First-principles data

## non-crystalline In–Ga–Zn oxide with [In]:[Ga]:[Zn] = 1:3:6, Ga atom (neighbours O at 1.83, 1.92, 1.92 and 2.12 Å; nearest metal In at 2.94 Å; 1.5 Å from the defect) at an O vacancy (charge +1; the missing O was bonded to 2 Ga and 1 Zn; nearest metals Ga at 1.5 Å, Ga at 1.6 Å, Zn at 3.0 Å, Zn at 3.1 Å and Zn at 3.5 Å)
DFT (r2SCAN) results
remark: not checked against measurements; a learned potential made the glass; this method's Ga and In couplings were 30 to 70% too small in two measured radicals; the isotropic part lacks core polarization; this form is never the stable one in HSE06
Fermi contact term of the ⁶⁹Ga nucleus: 639 MHz
⁶⁹Ga principal hyperfine coupling (smallest in magnitude): 611 MHz
intermediate-magnitude principal value of the ⁶⁹Ga hyperfine tensor: 614 MHz
gallium-69 principal hyperfine parameter A of largest magnitude: 693 MHz

## Ga2O3 in the amorphous state, Ga atom (neighbours O at 1.89, 1.90, 1.94, 1.95 and 1.95 Å; nearest metal Ga at 2.89 Å; 4.93 Å from the defect) at an O vacancy (charge +1; the missing O was bonded to 3 Ga; nearest metals Ga at 1.8 Å, Ga at 1.9 Å, Ga at 2.2 Å, Ga at 3.4 Å and Ga at 3.5 Å)
DFT (r2SCAN) results
remark: not checked against measurements; a learned potential made the glass; this method's Ga and In couplings were 30 to 70% too small in two measured radicals; the isotropic part lacks core polarization; this form is never the stable one in HSE06
Fermi contact term of the ⁶⁹Ga nucleus: 49.2 MHz
⁶⁹Ga principal hyperfine coupling (smallest in magnitude): 46.9 MHz
intermediate-magnitude principal value of the ⁶⁹Ga hyperfine tensor: 47.2 MHz
gallium-69 principal hyperfine parameter A of largest magnitude: 53.6 MHz

## amorphous GaZnO_x (Ga/Zn = 5/1), Ga atom (neighbours O at 1.82, 1.86 and 1.93 Å; nearest metal Ga at 3.13 Å; 1.81 Å from the defect) with the most spin in its sphere at an O vacancy (charge +1; the missing O was bonded to 3 Ga; nearest metals Ga at 1.8 Å, Ga at 2.0 Å, Ga at 2.3 Å, Ga at 3.2 Å and Ga at 3.7 Å)
DFT (r2SCAN) results
remark: not checked against measurements; a learned potential made the glass; this method's Ga and In couplings were 30 to 70% too small in two measured radicals; the isotropic part lacks core polarization; this form is never the stable one in HSE06
Fermi contact term of the ⁶⁹Ga nucleus: 2371 MHz
⁶⁹Ga principal hyperfine coupling (smallest in magnitude): 2300 MHz
intermediate-magnitude principal value of the ⁶⁹Ga hyperfine tensor: 2302 MHz
gallium-69 principal hyperfine parameter A of largest magnitude: 2513 MHz

## low-density a-InGaZnO4 (ρ = 4.75 g/cm³), Ga atom (neighbours O at 1.84, 1.85, 1.85 and 1.91 Å; nearest metal Ga at 3.06 Å; 4.77 Å from the defect) at an O vacancy (charge +1; the missing O was bonded to 1 In and 1 Ga; nearest metals Ga at 1.9 Å, In at 1.9 Å, In at 3.2 Å, Zn at 3.5 Å and Zn at 3.9 Å)
DFT (r2SCAN) results
remark: not checked against measurements; a learned potential made the glass; this method's Ga and In couplings were 30 to 70% too small in two measured radicals; the isotropic part lacks core polarization; this form is never the stable one in HSE06
Fermi contact term of the ⁶⁹Ga nucleus: 18.2 MHz
⁶⁹Ga principal hyperfine coupling (smallest in magnitude): 15.6 MHz
intermediate-magnitude principal value of the ⁶⁹Ga hyperfine tensor: 16.0 MHz
gallium-69 principal hyperfine parameter A of largest magnitude: 23.0 MHz